First-principles data

According to GGA-PBE, LiI (space group P63/mmc) has an a of 4.235 Å, a lattice parameter c of 6.981 Å, a density ρ of 4.100 g/cc and an avg. NN distance r_NN of 3.004 Å. Experiment gives LiI (P63/mmc) a = 4.48 Å (hexagonal). Experiment gives LiI (Fm-3m) a density of 4.08 g/cm³ (theoretical density).

At the r²SCAN+D3(BJ) level, ZnSiN2 (space group P-6m2, hexagonal) (under 12 GPa pressure) shows an a of 3.078 Å, a lattice parameter c of 5.108 Å, a density ρ of 4.814 g/cc, an avg. NN distance r_NN of 1.777 Å, a d_min(N–first shell) of 1.777 Å and a longest N–neighbour distance in the first coordination sphere of 1.777 Å.

According to rev-vdW-DF2, PbHgS2 (space group R3m, rhombohedral) has an a of 4.088 Å, a lattice parameter c of 22.57 Å, a density ρ of 7.197 g/cc and an avg. NN distance r_NN of 2.616 Å.

At the GGA-PBEsol level, VNbO4 (space group I-4m2, tetragonal) (↑↓↑↓ spin stacking of (001) planes) shows an a of 3.858 Å, a lattice parameter c of 9.618 Å, a density ρ of 4.821 g/cc and an avg. NN distance r_NN of 1.969 Å.